Crystal; Space group; System; Theory; Result
Heusler LiRhGa2; -; -; r2SCAN; "average binding energy of the Li atoms 0.83 eV per atom; volume expansion on Li insertion, relative to the empty host 10.9 %; average voltage for full Li extraction 0.83 V; energy above the convex hull of competing phases for the host emptied of all lithium 81 meV/atom; energy relative to competing phases after complete removal of lithium 81 meV/atom"
Li2V(PO4)F2; C2; element: Li; r2SCAN+U; "average binding energy of the Li atoms 4.32 eV per atom; average voltage for full Li extraction 4.32 V; volume expansion on Li insertion, relative to the empty host 11.3 %; energy above the convex hull of competing phases for the host emptied of all lithium 80 meV/atom; theoretical gravimetric energy density (Li-ion cathode) 1169 Wh/kg"
LiNi3NbO6; C2; element: Li; r2SCAN+U; "average binding energy of the Li atoms 4.11 eV per atom; average voltage for full Li extraction 4.11 V; volume expansion on Li insertion, relative to the empty host 1.9 %; energy above the convex hull of competing phases for the host emptied of all lithium 109 meV/atom; average deinsertion voltage Vav (100% of Li removed) 4.11 V"
LiNiVF7; C2; element: Li; r2SCAN+U; "average binding energy of the Li atoms 5.50 eV per atom; average voltage for full Li extraction 5.50 V; volume expansion on Li insertion, relative to the empty host -0.8 %; energy above the convex hull of competing phases for the host emptied of all lithium 80 meV/atom; average deinsertion voltage Vav (100% of Li removed) 5.50 V"
distorted inverse spinel LiCuVO4; -; element: Li; r2SCAN+U; "average binding energy of the Li atoms 4.37 eV per atom; average voltage for full Li extraction 4.37 V; energy above the convex hull of competing phases for the host emptied of all lithium 76 meV/atom; average deinsertion voltage Vav (100% of Li removed) 4.37 V; energy relative to competing phases after complete removal of lithium 76 meV/atom"
LiNiF4; P2_1/c; element: Li; r2SCAN; "average binding energy of the Li atoms 6.65 eV per atom; average voltage for full Li extraction 6.65 V; volume expansion on Li insertion, relative to the empty host 6.6 %; energy above the convex hull of competing phases for the host emptied of all lithium 27 meV/atom; average deinsertion voltage Vav (100% of Li removed) 6.65 V"
LiMnRhO4; Imma; element: Li; r2SCAN; "average binding energy of the Li atoms 4.49 eV per atom; average voltage for full Li extraction 4.49 V; volume expansion on Li insertion, relative to the empty host 0.3 %; energy above the convex hull of competing phases for the host emptied of all lithium 179 meV/atom; average deinsertion voltage Vav (100% of Li removed) 4.49 V"
Li3Co2(PO4)(P2O7); P1; element: Li; r2SCAN+U; "average binding energy of the Li atoms 4.66 eV per atom; average voltage for full Li extraction 4.66 V; volume expansion on Li insertion, relative to the empty host 2.2 %; energy above the convex hull of competing phases for the host emptied of all lithium 107 meV/atom; theoretical gravimetric energy density (Li-ion cathode) 920 Wh/kg"
LiMgFeF6; P42nm; element: Li; r2SCAN+U; "average binding energy of the Li atoms 6.82 eV per atom; average voltage for full Li extraction 6.82 V; volume expansion on Li insertion, relative to the empty host -0.5 %; energy above the convex hull of competing phases for the host emptied of all lithium 44 meV/atom; theoretical gravimetric energy density (Li-ion cathode) 909 Wh/kg"
LiCrMo2O8; P2; element: Li; r2SCAN+U; "average binding energy of the Li atoms 4.73 eV per atom; average voltage for full Li extraction 4.73 V; volume expansion on Li insertion, relative to the empty host -10.2 %; energy above the convex hull of competing phases for the host emptied of all lithium 81 meV/atom; average deinsertion voltage Vav (100% of Li removed) 4.73 V"
Li2Ni3F12; P2; element: Li; r2SCAN; "average binding energy of the Li atoms 7.07 eV per atom; average voltage for full Li extraction 7.07 V; volume expansion on Li insertion, relative to the empty host 1.6 %; energy above the convex hull of competing phases for the host emptied of all lithium 51 meV/atom; average deinsertion voltage Vav (100% of Li removed) 7.07 V"
LiMnO2; Pmmn; element: Li; r2SCAN+U; "average binding energy of the Li atoms 3.74 eV per atom; average voltage for full Li extraction 3.74 V; volume expansion on Li insertion, relative to the empty host 16.0 %; energy above the convex hull of competing phases for the host emptied of all lithium 193 meV/atom; average deinsertion voltage Vav (100% of Li removed) 3.74 V"